{"compound": "Cr1 Ir1 O6 Tl1", "space_group": "P312, no. 149", "method": "M06-SX", "remark": "doubtful", "maximum spin magnetic moment on a single atom [Bohr magnetons]": 2.705}